Simulation summary

YCl3 + HCOOH → Y(HCOO)Cl2 + HCl (gas-phase protonolysis) was studied in ωB97X-D3(BJ), where its distance between the Y and Cl atoms of the reacting bond in the first reactant equals 2.43 Å, its MBO(Y–Cl) for the reacting bond in the first reactant equals 1.02, its Hirshfeld stockholder charge of the first reactant's yttrium atom equals 0.87 e, its H–O bond length (reacting bond, second reactant) equals 0.97 Å and its H–O Mayer bond order in the second reactant (reacting bond) equals 0.95.